TlPb2PuCl8 [Pmmm, No. 47] by r²SCAN+rVV10 => conduction-band density-of-states effective mass 11 m₀, conduction-band effective DOS at room temperature 8.6e+20 per cm³, energy separation to the next conduction band of the same spin 0.04 eV, energy separation to the opposite-spin conduction band minimum 1.26 eV, mh* 9.6 m₀, DOS effective mass m*_DOS (holes) 6.3 m₀